First-principles data

At the RPBE level, the (100) surface plane of LuNi4Sn (#216) (remark: on (100), next to Lu and Ni) shows an activation barrier Ea for dissociating gaseous CO on the surface, calculated with the RPBE functional of 0.39 eV, an activation barrier Ea for CO(ads) dissociation calculated with the RPBE functional of 1.95 eV, a RPBE transition-state energy for CO dissociation of 0.39 eV and a final-state energy EFS for CO dissociation (adjacent fragments, RPBE) of -0.67 eV.